Calculated properties

According to r²SCAN molecular dynamics, one impact of a neutral 25 eV Xe atom on fluorinated (1̄11) facet of m-HfO₂ carrying 18.3 F per nm² (normal incidence at 0 K, aimed 0.1 Å off the highest Hf, the path missing an F 1.8 Å above the top by 0.54 Å and a top-level Hf by 0.10 Å, z measured downward from the host's highest atom, negative above it) (remark: the total energy wasn't well conserved; one trajectory, not a mean) has a kinetic energy carried by the projectile 1.3 fs into the trajectory of 25.01 eV, a kinetic energy carried by the projectile 11.6 fs into the trajectory of 24.93 eV, a kinetic energy carried by the projectile 22.3 fs into the trajectory of 24.02 eV, a kinetic energy carried by the projectile 33.2 fs into the trajectory of 19.59 eV, a kinetic energy carried by the projectile 47.1 fs into the trajectory of 12.77 eV and a kinetic energy carried by the projectile 63.7 fs into the trajectory of 8.76 eV.
At the r²SCAN molecular dynamics level, one impact of a neutral 25 eV Ne atom on structurally rearranged amorphous Si₃N₄ surface bearing NH₂ and NH groups (incident at 90° to the surface plane, undeflected path 1.12 Å from N and 0.41 Å from Si, respectively 4.2 and 5.2 Å beneath the highest host atom, depth positive below that atom, target temperature 0 K) (remark: one trajectory, not a mean; a learned potential made the glass) shows a kinetic energy carried by the projectile 26.4 fs into the trajectory of 19.95 eV, a kinetic energy carried by the projectile 31.5 fs into the trajectory of 13.11 eV, a kinetic energy carried by the projectile 36.5 fs into the trajectory of 8.48 eV, a kinetic energy carried by the projectile 46.9 fs into the trajectory of 5.19 eV, a kinetic energy carried by the projectile 73.9 fs into the trajectory of 4.23 eV and a kinetic energy carried by the projectile 115.9 fs into the trajectory of 3.73 eV.
According to r²SCAN molecular dynamics, one impact of a neutral 75 eV Ar atom on bromine-terminated silicon (100) in the 2×1 reconstruction (one Br at each end of every dimer) (θ = 0°, impact point 0.1 Å from the topmost atom, Br, trajectory 0.10 Å from Br sitting 2.1 Å above the top and 0.70 Å from top-level Si, T = 0 K, depth measured downward from the host's top atom, negative above it) (remark: one trajectory, not a mean) has a kinetic energy carried by the projectile 25 fs into the trajectory of 10.97 eV, a kinetic energy carried by the projectile 33.2 fs into the trajectory of 11.54 eV and a kinetic energy carried by the projectile 42.1 fs into the trajectory of 11.54 eV.